Compound & Symmetry & Case & Functional & Remark & Result \\
\hline
beta-Si3N4 & P63/m & O on N's site next to a vacancy of N, in its lowest form at each charge & DD-r2SCAN & the pair may not be bound; its two charges lie on unlike sites or axes; not checked against measurements & (2+/0) charge transition level above the VBM 2.59 eV; shift per unit pressure of the (+2/0) defect level measured from the valence band edge, E$_{T}$ − E$_{V}$ 5 meV/GPa; pressure dependence of the (+2/0) level depth below E$_{C}$, d(E$_{C}$ − E$_{T}$)/dP 9 meV/GPa \\
surface reaction CH$_{3}$C(CH$_{2}$)OH_ads → CH$_{3}$C(CH)OH_ads + H_ads on single-crystal Ru(0001) & - & - & RPBE//rev-vdW-DF2 & not checked against measurements & energy of reaction with all species adsorbed separately -0.36 eV \\
H interstitial near the SiO$_{2}$/4H-SiC(1$\bar{1}$00) interface & - & site in a-SiO$_{2}$ at 0.9 Å from interface no. 1, coordinated by 1 O in the +1 state and by 1 O in the -1 state & TASK & one site in one model; a metastable level in HSE06; the H stays a proton, with its electrons on the stack's own atoms; the same calculation in HSE06 missed its lab check & ε(+1/0) − E$_{VBM}$, 4H-SiC 0.92 eV; ε(0/-1) − E$_{VBM}$, 4H-SiC 1.23 eV \\
am-InGaZnO$_{4}$ & - & O atom (bonded to 2 In and 1 Ga; 2.82 Å from the defect) at an O vacancy holding one H (charge +1; as H on metal; the missing O was bonded to 1 In, 1 Ga and 1 Zn; nearest metals Ga at 1.8 Å, Zn at 2.1 Å, In at 2.4 Å, Zn at 3.0 Å and Ga at 3.5 Å) & r2SCAN & such values missed their lab check; a learned potential made the glass; includes a lasting rearrangement of the glass & oxygen-17 quadrupolar coupling C_Q 4.69 MHz; EFG asymmetry parameter η 0.39 \\
N dangling bond (backed by two Si) near the interface of Si$_{3}$N$_{4}$ on the polar faces of GaN & - & 1.8 Å into the amorphous Si3N4 from interface 2, the N face, (000-1), of GaN against Si3N4, total charge 0, reaction: among the atoms of N• + H2, a step that breaks N-H and N-H and forms N-H & r2SCAN & one path at one site in one model; not checked against measurements & reaction energy referenced to isolated reactants, with the products fully separated 0.01 eV \\
reaction cyclo[CH2CHCHCHCHCH]* → C6H6* + H* on Si-terminated hexagonal MoSi2(10-11) & - & - & RPBE//rev-vdW-DF2 & - & activation energy from the adsorbed reactant 0.75 eV \\
a-InGaZnO (In:Ga:Zn = 1:3:6) & - & O atom (neighbours Zn at 1.91 Å (which has 4 O), Zn at 1.95 Å (4 O), Zn at 2.08 Å (5 O), In at 2.15 Å (5 O); 4.81 Å from the defect) at interstitial H (charge 0; as H on metal; nearest metals Zn at 1.7 Å, Zn at 1.7 Å, Zn at 2.6 Å, Zn at 3.3 Å and Ga at 3.4 Å) & LAK on r2SCAN geometries & a learned potential made the glass; the structure isn't a minimum in HSE06; this form is never the stable one in HSE06 & A$_{iso}$(¹⁷O) -21.1 MHz; ¹⁷O hyperfine principal value (smallest in magnitude) -4.9 MHz; ¹⁷O HFC tensor principal value of intermediate magnitude -5.1 MHz; largest-magnitude ¹⁷O A-tensor principal component -53.2 MHz \\
reaction Co(CH2CHCH2)(CO)3(g) + 2 SiH3CH3(g) → CoSi2(s) + 3/2 C2H4(g) + C2H2(g) + 3 CO(g) + 9/2 H2(g) & - & - & r2SCAN+rVV10//rev-vdW-DF2 & this method missed its lab check, putting depositions too far uphill & ΔE$_{elec}$ of reaction 5.48 eV; free energy of reaction, ΔG$_{r}$, at 200 °C and a partial pressure of 1 bar for each gas 0.59 eV; free energy of reaction, ΔG$_{r}$, at 300 °C and a partial pressure of 1 bar for each gas -0.28 eV; free energy of reaction, ΔG$_{r}$, at 400 °C and a partial pressure of 1 bar for each gas -1.16 eV \\
free-standing (011) slab of polar orthorhombic (Pca21) ZrO$_{2}$ with 12 cation layers & - & polar along c, each face carrying 3 H$_{2}$O per 38 Å² cell, with 1 H⁺ fewer on the positive face and 1 more on the negative face & r2SCAN+rVV10 & not checked against measurements & average M–H$_{2}$O bond length for H$_{2}$O attached to 1 metal center at the P− surface 2.43 Å; mean Bader charge on H$_{2}$O bonded to 1 cation at the negative polar face 0.00 e \\
Mo(N(CH3)2)2 adsorbed on Mo(110) & - & - & optB88-vdW//rev-vdW-DF2 & the same calculation in rev-vdW-DF2 missed its lab check & reaction energy to form it from solid molybdenum and gaseous CH$_{4}$, NH$_{3}$ and H$_{2}$ 1.53 eV \\
the reaction MoO(NH3)Cl4* → MoO(NH3)Cl3* + Cl* on Mo/N-terminated β-Mo2N(001) & - & - & rev-vdW-DF2 & this method missed its lab check & activation energy from the adsorbed reactant 0.53 eV \\
bare W(110) slab & - & reaction Hf(NMe2)4 → Hf(NMe2)3* + NMe2* (Hf(NMe2)4 = tetrakis(dimethylamido)hafnium) at a full inhibitor layer of HCOOH (bound by HCOOH → CHO2* + ½ H2; 7.4 per nm²), simulation cell cross-section 1.48 nm² & r2SCAN+rVV10 & not checked against measurements; from a constrained structure, not a true saddle; the inhibitors move aside, over an unknown barrier & apparent activation energy relative to the separated reactants 2.50 eV; barrier height measured from the adsorbed state 3.72 eV; E$_{TS}$(inhibited) − E$_{TS}$(uninhibited), each at its best site 6.09 eV \\
F-doped amorphous In-Zn-O (one F_O, In:Zn = 1:1) & - & site average, E$_{F}$ at the conduction-band edge, referenced to ½F$_{2}$ and ½O$_{2}$ & HISS & a learned potential made the glass; not checked against measurements; the sites that gave a value needn't be typical; some sites trap no further electrons; some of its traps are shallow in r2SCAN, and may ionise in a larger cell & energy of formation for charge state -1 0.82 eV \\
the gas-phase dissociative ionization e⁻ + BCl3(AsH3) → BCl3⁺ + AsH3 + 2 e⁻ & - & - & r2SCAN-D4//ωB97X-D3(BJ) & not checked against measurements & thermochemical onset at 0 K 11.07 eV \\
substrate-free cubic CeO$_{2}$ film (Fm-3m fluorite phase, (110) orientation, 5 cation layers) & - & clean slab & one-shot HSE06 on r2SCAN+rVV10 orbitals and geometries & not checked against measurements; one-shot gaps come out too wide in this compound; the k-mesh can miss a band edge & average electron affinity (EA) of the top and bottom surfaces 1.57 eV; computed bandgap (counting any surface states) 4.03 eV \\
gaseous Zn(CH2Ph)Cl⁺ & - & doublet, cation of: (benzyl)chlorozinc & ωB97X-D3(BJ) & - & centre-to-ligand Zn–C distance 2.028 Å; r(Zn-Cl) 2.063 Å; C–Zn–Cl angle 178 deg \\
the reaction SiClCH2CHCH2* → SiCH2CHCH2* + Cl* on Si-terminated MnP-type RhSi(011) (axes b < a < c) & - & - & r2SCAN+rVV10//rev-vdW-DF2 & not checked against measurements & energy of reaction with all species adsorbed separately -0.03 eV \\
gas-phase conversion of ZrCl$_{4}$ to ZrCl$_{3}$I via protonolysis by HI with release of HCl & - & - & ωB97X-D3(BJ) & - & reacting Zr-Cl bond length in reactant 1 2.31 Å; MBO of the reacting Zr–Cl bond in reactant 1 1.12; Hirshfeld stockholder charge of the first reactant's zirconium atom 0.63 e; second reactant's reacting H–I bond length 1.61 Å; Mayer bond order of the reacting H-I bond in the second reactant 0.99 \\
vertical stack of 4 MoSe$_{2}$ monolayers in the order AbA/CaC/AcA/CbC & - & stacking order: bottom → top, anions: uppercase & rev-vdW-DF2 with spin-orbit coupling & not checked against measurements & average electrostatic potential at the atoms of layer 2 relative to those of layer 1 (layers numbered from the bottom) 61.5 mV; average electrostatic potential at the atoms of layer 3 relative to those of layer 2 (layers numbered from the bottom) 0.0 mV; average electrostatic potential at the atoms of layer 4 relative to those of layer 3 (layers numbered from the bottom) -61.5 mV \\
amorphous Ta$_{2}$O$_{5}$ surface bearing 4.7 OH groups per nm² & - & reaction Ru(EtCp)(dmpd) → Ru(EtCp)* + dmpd* (Ru(EtCp)(dmpd) = (2,4-dimethylpentadienyl)(ethylcyclopentadienyl)ruthenium), supercell area 1.27 nm², p$_{gas}$ = 10 Pa & transition-state theory on optB88-vdW//r2SCAN+rVV10 & r2SCAN+rVV10 missed its lab check on sticking probabilities; a lower path may exist; one patch of a glass that a learned potential made; the product can fall back, so it assumes a further step that takes 1 s; the slab has a lower form; with estimated vibrations & log₁₀ of the net reaction rate per surface site (s⁻¹) at 150 °C, side reactions ignored -30.6; log₁₀ of the net reaction rate per surface site (s⁻¹) at 250 °C, side reactions ignored -25.1; log₁₀ of the net reaction rate per surface site (s⁻¹) at 350 °C, side reactions ignored -23.2; log₁₀ of the net reaction rate per surface site (s⁻¹) at 450 °C, side reactions ignored -21.9 \\
ionizing electron–Pd(CO) collision yielding CO⁺ + Pd + 2e in the gas phase & - & - & CCSD(T)//ωB97X-D3(BJ) & not checked against measurements & thermochemical onset at 0 K 15.87 eV \\
the gas-phase dissociative ionization e⁻ + AsCl2(OtBu) → AsCl2⁺ + OtBu + 2 e⁻ & - & - & PBE0-D3(BJ)//ωB97X-D3(BJ) & not checked against measurements & thermochemical onset at 0 K 11.65 eV \\
h-BN & P63/mmc & interstitial Pt & r2SCAN+rVV10 & this charge state isn't settled & shortest Pt–N bond length, q = +2 2.37 Å \\
product complex for the gas-phase ligand-exchange reaction NbF$_{5}$ + Al(CH$_{3}$)$_{3}$ → Nb(CH$_{3}$)F$_{4}$ + Al(CH$_{3}$)$_{2}$F & - & calculated as a singlet & PW6B95-D3(BJ)//ωB97X-D3(BJ) & not checked against measurements & enthalpy relative to the separated reactants at 298 K -167.0 kJ/mol \\
the product complex of the gas-phase ligand exchange ReCl5 + Si2H6 → ReHCl4 + SiH3SiH2Cl & - & triplet & ωB97M-V//ωB97X-D3(BJ) & not checked against measurements; strong spin-orbit coupling is left out & enthalpy relative to the separated reactants at 298 K -66.9 kJ/mol \\
hexagonal SiC & #186 & triple Shockley fault with the (9,3) stacking sequence in Zhdanov's notation on (0001), 6H polytype, Zhdanov notation read towards the Si face & PBEsol on r2SCAN geometries & - & electron potential-energy step across the fault, towards the cation face -0.231 eV \\
the aqueous cleavage of the Si-N bond of Si(NH2)F2-NHSiH3 (a cluster model of silicon nitride) by HF2⁻ & - & 3 further explicit waters, etchant at 1 mol/L, associative path & LC-ωPBE-D3(BJ)/SMD//B3LYP-D4 & this method missed its lab check; the change with temperature is unreliable; ωB97M-V's Si-N barriers are far below those from measured etch rates & common logarithm of the transition-state theory (TST) rate per bond per second in 1 molar etchant at 80 °C 5.7 \\
adsorbed atomic nickel on Ni/Si-terminated NiSi(111) & - & cell cross-section 1.16 nm^2 & optB88-vdW//rev-vdW-DF2 & not checked against measurements; the surface itself rearranges; at best metastable in rev-vdW-DF2; lies above a mixture of thinner and denser layers in rev-vdW-DF2; may be far too high, as forms that rebuild the surface were set aside & average formation energy per adsorbed species at 15.5 per square nanometre, referred to solid nickel 0.00 eV \\
rocksalt MgO & - & substitutional nitrogen impurity at the oxygen site ($\mathrm{N_{O}}$), q = +1, spin state 2S = 2 & r2SCAN & - & on-site spring constant k$_{min}$ of nitrogen in the most compliant direction 7.4 eV/Å²; intermediate principal on-site spring constant k$_{mid}$ of nitrogen 7.4 eV/Å²; largest eigenvalue of the on-site force-constant matrix of N 11.1 eV/Å² \\
a stack of amorphous HfO2 between Ti3AlC(001) electrodes & - & interface 1 & r2SCAN & one small model of the interface; the same calculation in HSE06 failed its lab check & oxide conduction band minimum relative to the Fermi level 0.91 eV \\
gaseous C2F5COF⁻ & - & doublet, anion of: pentafluoropropionyl fluoride & ωB97X-D3(BJ) & - & ZPE correction 0.977 eV \\
intermediate in the aqueous cleavage of the Si-O bond of Si(OSi(OH)3)2(OH)-OSi(OH)3 (a cluster model of SiO2) by HF2⁻ & - & 3 further explicit waters, etchant at 1 mol/L, associative path; at this point: adduct & ωB97M-V/SMD//B3LYP-D4 & - & bond order (Wiberg) of the Si–O linkage to the departing fragment 0.65; IAO charge on the central Si atom 1.92 e; IAO atomic charge on the departing O atom -1.02 e; Wiberg bond index of the newly formed Si–F bond 0.45 \\